We ran DFT (r2SCAN) on VNi2Ru (P4/mmm) and found that its dip position in the reflection spectrum is 480 nm and its R at the reflectance dip is 66 %.
When TiZnSn (Amm2) is calculated with DFT (r2SCAN), the dip position in the reflection spectrum is 420 nm and the R at the reflectance dip is 45 %.
When Y2Ru2Ga (Immm) is calculated with DFT (r2SCAN), the dip position in the reflection spectrum is 630 nm and the R at the reflectance dip is 49 %.
When Li2CdPb (F-43m) is calculated with DFT (r2SCAN), the dip position in the reflection spectrum is 670 nm and the R at the reflectance dip is 47 %.
When LaAuZn2In (I-4m2) is calculated with DFT (r2SCAN), the dip position in the reflection spectrum is 450 nm and the R at the reflectance dip is 36 %.
We ran DFT (r2SCAN) on BaMgAg2 (R-3m) and found that its dip position in the reflection spectrum is 400 nm and its R at the reflectance dip is 43 %.
We ran DFT (r2SCAN) on Ca2Zn3Al5 (P-4m2) and found that its dip position in the reflection spectrum is 520 nm and its R at the reflectance dip is 59 %.
We ran DFT (r2SCAN) on CaIrPtSi2 (I-4m2) and found that its dip position in the reflection spectrum is 460 nm and its R at the reflectance dip is 35 %.
When Sc4ZrCo (P4/mmm) is calculated with DFT (r2SCAN), the dip position in the reflection spectrum is 410 nm and the R at the reflectance dip is 43 %.
We ran DFT (r2SCAN) on LaZn3Ga4 (P4/mmm) and found that its dip position in the reflection spectrum is 610 nm and its R at the reflectance dip is 60 %.
When Ti5Mn (P4/mmm) is calculated with DFT (r2SCAN), the dip position in the reflection spectrum is 670 nm and the R at the reflectance dip is 49 %.
When Pd16Se7 (I-43m) is calculated with DFT (r2SCAN), the dip position in the reflection spectrum is 430 nm and the R at the reflectance dip is 38 %.
When CsIrP (P4/nmm) is calculated with r2SCAN+rVV10, the dip position in the reflection spectrum is 580 nm and the R at the reflectance dip is 24 %.
We ran DFT (r2SCAN) on Hf3NiIr2Ga2Al (Amm2) and found that its dip position in the reflection spectrum is 530 nm and its R at the reflectance dip is 46 %.
When La3Cu2Zn (P4/mmm) is calculated with DFT (r2SCAN), the dip position in the reflection spectrum is 620 nm and the R at the reflectance dip is 55 %.
We ran DFT (r2SCAN) on Nb2FePd (P4/mmm) and found that its dip position in the reflection spectrum is 410 nm and its R at the reflectance dip is 53 %.
We ran r2SCAN+rVV10 on LaZrSe3 (Cmcm) and found that its dip position in the reflection spectrum is 640 nm and its R at the reflectance dip is 21 %.
When Ag4SeF2 (Fdd2) is calculated with DFT (r2SCAN), the dip position in the reflection spectrum is 500 nm and the R at the reflectance dip is 19 %.
When Y4SbTeSe2 (P2/m) is calculated with r2SCAN+rVV10, the dip position in the reflection spectrum is 500 nm and the R at the reflectance dip is 23 %.
We ran DFT (r2SCAN) on MgNi6Ge6 (P6/mmm) and found that its dip position in the reflection spectrum is 440 nm and its R at the reflectance dip is 40 %.
We ran r2SCAN+rVV10 on Zr2InBi2 (P4/mbm) and found that its dip position in the reflection spectrum is 550 nm and its R at the reflectance dip is 48 %.
When CaY2SnC (P4/mmm) is calculated with DFT (r2SCAN), the dip position in the reflection spectrum is 470 nm and the R at the reflectance dip is 39 %.
We ran DFT (r2SCAN) on BaMg3Zn2 (C2/m) and found that its dip position in the reflection spectrum is 500 nm and its R at the reflectance dip is 64 %.
When Ti4ZnGeC2 (P-6m2) is calculated with DFT (r2SCAN), the dip position in the reflection spectrum is 410 nm and the R at the reflectance dip is 41 %.